Simulation summary

Formula & Functional & Remark & Result \\
\hline
P63/mmc Ru(10-10) on Fm-3m LiH(100) & r2SCAN+rVV10 & this method failed a lab check: work of separation & ideal work of separation 2.07 J/m2 \\
hexagonal WC(10-11)/δ-Ni2Si(100) interface & r2SCAN+rVV10 & - & ideal work of separation 4.56 J/m2; shortest interfacial contact distance 1.90 Å; contact potential difference (CPD) -0.645 eV \\
cubic InSb(110)/orthorhombic RbO(011) interface & r2SCAN+rVV10 & - & ideal work of separation 0.248 J/m2; shortest interfacial contact distance 3.73 Å; interfacial dipole 2.04 eV \\
monoclinic In2Ge2O7(110)/hexagonal MoS2(0001) interface & r2SCAN+rVV10 & - & ideal work of separation 0.307 J/m2; shortest interfacial contact distance 2.84 Å; interfacial dipole 0.264 eV \\
cubic KBr(110)/cubic PbTe(110) interface, fit 3 & r2SCAN+rVV10 & - & ideal work of separation 0.621 J/m2; shortest interfacial contact distance 3.38 Å; interfacial dipole -0.998 eV \\
hexagonal Sc5Si3(10-10)/orthorhombic InGaN2(100) [wurtzite (11-20)] interface & r2SCAN+rVV10 & this method failed a lab check: work of separation & ideal work of separation 3.09 J/m2 \\
cubic C(100)/tetragonal Ba3SiO5(001) interface & r2SCAN+rVV10 & - & ideal work of separation 1.23 J/m2; shortest interfacial contact distance 1.38 Å; interfacial dipole 4.32 eV \\
rhombohedral PdCoO2(01-12)/monoclinic HfO2(11-1) interface & r2SCAN+rVV10 & this method failed a lab check: work of separation & ideal work of separation 1.75 J/m2 \\